| Compound | Theory | Remark | Result |
|---|---|---|---|
| a-HfLuAlOx (Hf:Lu:Al = 52:35:13) | r2SCAN with HSE06's shift | a learned potential made the glass | calculated Tauc gap 5.507 eV; refractive index (633 nm) 2.001 |
| amorphous Hf83Zr17 oxide | r2SCAN+rVV10 | a learned potential made the glass | mean Z*_Hf 5.04 e; mean Z*_O -2.52 e; mean Z*_Zr 5.10 e |